| formula | space group | case | method | result |
|---|---|---|---|---|
| Cs2Li2SnSe4 | Ibam | - | PBE | atomic volume 31.8 Å³ per atom |
| BaLaCuGaO$_{5}$ | Cc, #9 | - | r2SCAN | net spin moment 0.00 Bohr magnetons per atom |
| K$_{2}$MgFeH$_{6}$ | Fm-3m, #225 | no spin | r2SCAN | atomic volume 10.8 Å³ per atom |
| La5Mn4Si4H6 | I4/mmm | transition: Néel | PBE disordered spins, mean field | mean-field estimate of T_N from the spin-disordered state 551 K |
| HfSiS$_{3}$ | P2$_{1}$/m, #11 | - | r2SCAN+rVV10 | net spin moment 0.00 Bohr magnetons per atom |
| Ca$_{2}$CuCoO$_{4}$ | P4/mmm, #123 | - | r2SCAN+U | formation energy from the elements -2.12 eV/atom |
| Ti$_{2}$N | P-31m, #162 | - | r2SCAN | theoretical electronic band gap 0.00 eV |
| MoTcO$_{5}$ | Pnma, #62 | - | r2SCAN+U | net spin moment 0.00 Bohr magnetons per atom |